orthorhombic TiNbWCu (space group Pmmm) / HSE06 hybrid DFT (remark: doubtful: it includes the strain energy of another functional's geometry) / formation energy: 0.08 eV per atom
cubic BaRaCaTeO<sub>6</sub> (space group F-43m) / DFT (PBEsol) / formation energy: -2.49 eV per atom
monoclinic AuNO<sub>2</sub>F<sub>6</sub> (space group P2/m) / SevenNet-0+D3(BJ) (machine-learned potential) / formation energy: -0.75 eV per atom
tetragonal K<sub>2</sub>ScBO<sub>4</sub> (space group I-4) / r2SCAN meta-GGA / formation energy: -2.61 eV per atom
TiAlNb2O8 (space group C222) / vdW-DF2 / formation energy: -3.08 eV per atom
orthorhombic ordered Na<sub>2</sub>AgBr<sub>1.5</sub>Cl<sub>1.5</sub> (space group Amm2) / r2SCAN+D3(BJ)-ATM (remark: doubtful: it includes the strain energy of another functional's geometry) / formation energy: -1.57 eV per atom
tetragonal HfZrCuZn (space group P4mm) / PET-OMat-S (machine-learned potential) / formation energy: -0.17 eV per atom
RhKCs2H6 (space group Fm-3m) / HSE06 hybrid DFT / formation energy: -0.38 eV per atom
monoclinic Li<sub>2</sub>TlInI<sub>4</sub> (space group P2/m) / r2SCAN+rVV10 / formation energy: -1.16 eV per atom
monoclinic Pb<sub>3</sub>S<sub>2</sub>BrCl (space group Cm) / HSE06 hybrid DFT / formation energy: -0.81 eV per atom
rhombohedral Cd<sub>2</sub>ScBiO<sub>6</sub> (space group R3) / DFT-LDA (remark: doubtful: it includes the strain energy of another functional's geometry) / formation energy: -1.93 eV per atom
monoclinic Li<sub>5</sub>CuO<sub>4</sub> (space group C2/m) / r2SCAN meta-GGA / formation energy: -1.72 eV per atom
V6N (space group P-31m) / r2SCAN meta-GGA / formation energy: -0.32 eV per atom
Co2IrAl3 (space group P4/mmm) / RPA@PBEsol (remark: doubtful: it includes the strain energy of another functional's geometry) / formation energy: -0.66 eV per atom
hexagonal NbNiGe (space group P-62m) / optB86b-vdW / formation energy: -0.44 eV per atom
RbCl2F (space group P4/mmm) / DFT-LDA / formation energy: -1.61 eV per atom
monoclinic Cd<sub>3</sub>BiClI<sub>2</sub> (space group Pm) / r2SCAN+D4+SOC / formation energy: -0.63 eV per atom
Al5P3As2 (space group C2) / DFT (PBEsol) / formation energy: -0.52 eV per atom
monoclinic CdSn<sub>2</sub>I<sub>4</sub>Br<sub>2</sub> (space group C2/m) / rVV10 / formation energy: -0.95 eV per atom
orthorhombic RbAgZnSe<sub>2</sub> (space group Cmme) / DFT (PBEsol) / formation energy: -0.67 eV per atom
tetragonal Hf<sub>2</sub>MoRu (space group P4/mmm) / rSCAN / formation energy: -0.43 eV per atom
Ti4CuAlN2 (space group P-6m2) / rev-vdW-DF2 (remark: doubtful: it includes the strain energy of another functional's geometry) / formation energy: -1.17 eV per atom
tetragonal LiAgAl<sub>2</sub>S<sub>4</sub> (space group I-4) / DFT-LDA / formation energy: -1.12 eV per atom
tetragonal Ti<sub>4</sub>AuIn<sub>3</sub> (space group P4/mmm) / r2SCAN meta-GGA / formation energy: -0.29 eV per atom